Simulation summary

Q: What does RPBE on rescaled r2SCAN geometries give for an unsupported (111) film with a thickness of 1.73 nm, made of cubic Al2Au (Fm-3m) (15 atomic planes, Al termination top and bottom, bulk-truncated d_12(Al–Au) = 0.87 Å, 300 K, I ∥ [10-1]) (remark: not checked against measurements)?
A: The ballistic-limit G/W (chemical potential shift Δμ = -0.2 eV) is 13.3 G₀/nm, the ballistic-limit G/W (chemical potential shift Δμ = -0.1 eV) is 14.1 G₀/nm, the ballistic-limit G/W (chemical potential shift Δμ = +0.1 eV) is 13.8 G₀/nm and the ballistic-limit G/W (chemical potential shift Δμ = +0.2 eV) is 12.8 G₀/nm.

Task: estimate the DD-PBE0 on HSE06 geometries result for Au on Si's site next to interstitial Fe in diamond cubic Si (Fd-3m) (charge +1, spin 1, about Cs symmetry, nucleus: Au with 4 Si at 2.33 to 2.49 Å and 1 Fe at 2.59 Å, part of the defect, 2.59 Å from the atom with the most spin) (remark: may be spin-contaminated).
Answer: spin density integrated over the atom's Voronoi cell -0.125 electrons

Q: What does r2SCAN+rVV10 give for the reaction O-H* + AlMe2(OiPr) → O-AlMe(OiPr)* + CH4 (first ligand exchange) on hydroxylated monoclinic HfO2(-111) with 2.3 terminal OH, 2.3 bridging OH and 2.3 H2O per nm² (1.31 nm² supercell) (remark: other bonds change too)?
A: The ZPE correction to the activation barrier, relative to the adsorbed state is -0.08 eV and the ZPE shift of the initial-state adsorption energy (before reaction) is 0.05 eV.

Q: What does r²SCAN give for interstitial Re (Re_i) diffusion in cubic CTa (Fm-3m)?
A: The net Bader charge of the Re atom in the transition state is 0.36 e, the transition-state rhenium magnetic moment is 0 μB, the V_rel (saddle point) is 25.8 Å^3, the shortest Re–C separation in the transition-state geometry is 1.94 angstrom and the shortest Re–Ta separation in the transition-state geometry is 2.18 angstrom.

Q: What does RPBE on rescaled rev-vdW-DF2 geometries give for inward transport of boron atoms at the (100)-oriented copper surface (1.7 B/nm², most stable site at depth ≤ 2.15 Å → most stable site at 2.15–4.3 Å depth) (remark: not checked against measurements; a host atom moved far off its site; metastable, as a structure with a displaced host atom lies lower; a whole plane shifted sideways, so it may depend on the slab's size)?
A: The effective barrier for the overall process, ZPE not included is 0.77 eV.

Task: estimate the PBEsol on r2SCAN geometries result for Li on W's site in W2C (P-31m) (remark: not checked against measurements).
Answer: Li impurity formation energy, referenced to bulk Li and bulk W 0.10 eV

Task: estimate the r2SCAN on r2SCAN+rVV10 geometries result for a surface O atom (bonded to H and 2 Zn; 1.9 Å below the adsorbate-free surface's top heavy atom) beside reacted hexafluoroacetylacetone (enol) (split into C5HF6O2 (on Zn) and H (on O)) on fluorinated w-ZnO(10-10), 11.9 F nm⁻² (at a coverage of 0.75/nm²) (remark: the surface is metastable, as it has a lower form; other products may be lower).
Answer: atoms-in-molecules (AIM) charge on O in the ground state -1.27 e and final-state Bader charge of O, including the core-hole charge -0.85 e

Q: What does PBEsol give for Ru at the coincidence interface of Mo(110) with Ru(0001) (Γ = 1/1.05 atoms/nm², 15:16 interface supercell, twisted by 24.7°, Ru lattice strained 3% and 0.9%) (remark: the same calculation in r2SCAN missed its lab check; an idealized interface, with no sites tried inside the Ru)?
A: The Rice-Wang change in cleavage work per impurity atom (negative when embrittling), impurity left on the Mo side of the cleaved interface is -0.14 eV.

Q: What does optB88-vdW//rev-vdW-DF2 give for CHNH2* dissociation to NH2* + CH* on NiAl(100)-Al (remark: not checked against measurements)?
A: The ΔE_rxn (species adsorbed separately) is -1.44 eV.

Q: What does r²SCAN give for Re on Ti's site in rutile TiO2 (P42/mnm) (net spin 1 μB at charge +2 and 2 μB at charge +1, in a metastable form at charge +1) (remark: depends on the cell's size; this method missed its lab check)?
A: The (2+/+) double donor level above the valence band is 1.66 eV and the (2+/+) double donor level below the conduction band is 0.56 eV.

Task: estimate the harmonic transition-state theory on RPBE//rev-vdW-DF2 result for the reaction Co(acac)3* → Co(CH3C(O)CHC(CH2)O)(acac)2* + H* on Co/Si-terminated CoSi(100) precovered with 10.2 H per nm² (1.56 nm² cell, acac: acetylacetonate) (remark: may be too fast, as any rise to the separated fragments isn't counted; the reactant is unbound in this method, so this means little).
Answer: log10 of the rate constant of the forward reaction in s⁻¹ at 200 °C -25.0, log10 of the rate constant of the forward reaction in s⁻¹ at 300 °C -19.0 and log10 of the rate constant of the forward reaction in s⁻¹ at 400 °C -14.7

Task: estimate the r2SCAN-D4/SMD//B3LYP-D4 result for the H3O⁺-promoted hydrolysis of the Si–N bond of the Si3N4 model cluster Si(OH)3-NHSiH3 in water (6 added explicit waters, c(etchant) = 1 mol/L, along the associative path) (remark: this method missed its lab check).
Answer: Gibbs free energy of association of the separated reactants into the reactant complex at 25 °C 10.1 kJ/mol, G(TS1) − G(separated reactants) for Si–O formation at 25 °C 35.2 kJ/mol, ΔG(INT) vs. separated reactants (adduct, 25 °C) 13.9 kJ/mol, ΔG(TS2, Si–N cleavage + H transfer) vs. separated reactants at 25 °C 26.9 kJ/mol and Gibbs free energy change from the separated reactants to the product complex at 25 °C -44.4 kJ/mol

Q: What does rev-vdW-DF2 give for an ordered monolayer of the amine C12H27N (R-NH2 → RNH2*, R = dodecyl) on bare rutile GeO2(110) (3.74 molecules per nm², 2 per cell) (remark: this kind of calculation missed its lab check; sensitive to the slab's thickness; such tilts were far too large)?
A: The average tail tilt angle from the surface normal is 46 degrees.

Q: What does HSE06 on r2SCAN+rVV10 geometries give for 2H-WS2 (P63/mmc) with Te on 6.25% of the S sites (2.3×10²¹ cm⁻³) (bulk layered crystal, periodic array of neutral dopants, at the undoped r2SCAN+rVV10 lattice, no spin-orbit coupling) (remark: not checked against measurements)?
A: The folding-corrected conduction band slope dE/dk relative to the undoped band's, at the energy one electron per dopant would fill up to is 1.12, the spectral weight of the unfolded conduction band at the level corresponding to one electron per dopant is 90 %, the relative Te weight in conduction-band states at the one-electron-per-dopant filling level is 3.5 % and the CB weight on replaced host atom (undoped, at E_F for n = N_dopant) is 2.6 %.

Task: estimate the r²SCAN result for an O atom (bonded to 2 In and 1 Ga; 3.93 Å from the defect) at interstitial H (charge +1; as a hydroxyl; nearest metals In at 2.5 Å, In at 2.5 Å, In at 2.8 Å, In at 3.0 Å and In at 3.1 Å) in a-InGaO (In:Ga = 2:1) (remark: not checked against measurements; a learned potential made the glass; without the cell's charged background, about 0.2 eV higher per unit of positive charge; with the core hole its sign may differ).
Answer: initial-state oxygen 1s core-electron binding energy minus its mean value in the film without defects -0.25 eV and initial-state O 1s core-level shift (CLS) from the same atom's binding energy in the pristine structure 0.29 eV

Task: estimate the RPBE result for Hf diffusion along the Σ5(210)[001] STGB in fcc Ir (remark: the same calculation in r2SCAN missed its lab check; may depend on the cell's width).
Answer: change in diffusion activation energy from bulk to boundary (direction of lowest activation energy) -1.10 eV and difference between grain-boundary and bulk activation energies plus segregation energy (lowest-barrier direction) -1.91 eV

Q: What does r²SCAN give for Zn_Ga-Vac_As in cubic AsGa (ground-state structure at each charge state q)?
A: The minimum principal component of the elastic dipole tensor for q = 0 (positive = expansive) is -10.8 eV, the median of the three elastic dipole tensor eigenvalues for the defect with charge 0 (positive when the crystal tends to expand) is -2.3 eV and the largest principal value of the elastic dipole tensor in charge state 0 (positive for lattice expansion) is -0.9 eV.

Q: What does RPBE give for Co grain-boundary diffusion in the (11-24)[1-100] symmetric tilt GB of HCP Ru (remark: the same calculation in r2SCAN missed its lab check)?
A: The energy of Co in the substitutional position above its ground-state configuration there is 0.00 eV, the relative energy of the substitutional Co–vacancy pair on Ru sites, referenced to the most stable Co state there is 1.30 eV and the E(Co interstitial or interstitialcy) − E(most stable Co state there) is 0.26 eV.

Q: What does RPBE//r2SCAN+rVV10 give for the reaction Br(g) → Br(surface) on palladium (111) surface, bare before adsorption, with 3.8 × 10¹⁴ Br atoms/cm² adsorbed (0.79 nm² supercell) (remark: r2SCAN+rVV10 missed its lab check; its electronic state is in doubt; r2SCAN+rVV10's magnetism here may be an artefact)?
A: The avg. reaction energy, zero to current coverage is -2.38 eV.

Q: What does r2SCAN+rVV10 give for the ligand transfer F* + HCl → Cl* + HF, which hands Cl to a top Hf atom (originally bonded to 6 F) on amorphous HfOF2 (1.39 nm² supercell) (remark: one site of one small amorphous model)?
A: The ZPE correction to the activation energy from the adsorbed state is -0.05 eV, the zero-point energy correction to the transition-state energy, relative to the separated reactants is 0.01 eV, the zero-point energy change upon adsorption prior to reaction is 0.06 eV and the zero-point vibrational energy correction to the overall reaction energy, separated reactants to separated products is 0.05 eV.

Task: estimate the r2SCAN molecular dynamics result for a recoiling N atom in Si2N2O (sinoite structure, axes c < b < a, bonded to 3 Si, 200-atom cell at 0 K, kicked about 3° off [010], 26° from pointing at a bonded neighbour, on a line that passes 0.6 Å from the N atom 2.8 Å ahead, one trajectory after a recoil of 27.1 eV) (remark: an atom ends near the limit at which its site counts as vacant).
Answer: residual N vacancy count 1, residual O vacancy count 0.00 and residual Si vacancy count 0.00

Q: What does LAK on r2SCAN geometries give for a Ga atom (bonded to 5 O; 3.16 Å from the defect) at interstitial H (charge -1; as a hydroxyl; nearest metals Ga at 2.4 Å, In at 2.7 Å, Ga at 2.8 Å, Ga at 3.1 Å and Ga at 3.2 Å) in a-InGaO (In:Ga = 1:2) (remark: such values missed their lab check; a learned potential made the glass; metals trap two of the electrons, and in HSE06 such forms are almost never as stable as charge +1; includes a lasting rearrangement of the glass)?
A: The gallium-71 quadrupolar coupling C_Q is -32.1 MHz.

Q: What does r2SCAN+rVV10 give for an F atom (bonded to Si) of intact adsorbed SiF2 on bare (0001) surface of α-Al2O3 (at a coverage of 0.73/nm²) (remark: partly dissociated, with a bond stretched by over 18%; at best metastable, as a reacted form is lower)?
A: The bond distance R(F–Si) is 1.61 angstrom and the height relative to the topmost heavy atom of the surface before adsorption is 2.2 angstrom.

Q: What does rev-vdW-DF2 give for H loss from adsorbed (CH3)3CNH2 to give (CH3)3CNH* and H* on Mo(110) after preadsorption of 2.3 C5H5 per nm² (supercell area of 1.75 nm²)?
A: The d(N–H) at the transition state for the bond being cleaved is 1.34 angstrom, the imaginary frequency of the transition state (magnitude, rigid slab) is 1295 cm⁻¹, the net Bader charge of the adsorbate at the transition state is -0.37 e and the ΔE_ZPE‡ for the forward reaction is -0.20 eV.